Simulation summary

formula & space group & method & remark & result \\
\hline
TaPtGa & F-43m & r2SCAN & - & electron effective mass 0.22 m₀ \\
TaAu$_{5}$ & No. 65 & r2SCAN & without LO-TO splitting & highest-frequency Γ mode without LO–TO splitting 141 cm-1 \\